[r²SCAN+rVV10] a-SiO2 (4.1 OH/nm²), band of the twist of CH2 bonded to C and N (mixed with the wag of CH2 bonded to C and N; one mode per cell) at the reacting site after the step O-H* + (O)2Hf(NEtMe)2* → (O)3Hf(NEtMe)* + HNEtMe (earlier: Hf(NEtMe)4 binds at O-H and loses NEtMe as HNEtMe, then the grafted group loses NEtMe as HNEtMe to another O-H), 1.5 nm² cell (remark: not checked against measurements; one small patch, and a learned potential made the glass; the product may have lower forms): IR intensity per cell with the field normal to the surface = 0.7 km/mol